DFT results

TASK gives an interface-adjacent H interstitial in the Al2O3/Al0.25Ga0.75N(0001) heterostructure (in a-Al2O3, 3.8 Å from interface 1 with the Ga face (0001) of Al0.25Ga0.75N, relaxed with 1 O bond(s) at charge +1 and 2 Al bond(s) at charge -1) (remark: one site in one model; one charge is only metastable; its depth differs with its charge; the same calculation in HSE06 missed its lab check) a thermodynamic charge transition level ε(+1/0) referenced to the Al0.25Ga0.75N valence band maximum of 4.28 eV.

HISS gives an N vacancy close to the Si3N4/Al0.25Ga0.75N interface for the two polar orientations of Al0.25Ga0.75N (amorphous Si3N4 on Al0.25Ga0.75N(000-1) (N face), interface no. 2, 4.0 Å from the interface into the Si3N4, site with 3 Si nearest neighbours) (remark: one site in one model; the defect moves or rebonds away from this site; the same calculation in HSE06 missed its lab check) a thermodynamic charge transition level ε(+1/-1) referenced to the Al0.25Ga0.75N valence band maximum of 3.76 eV.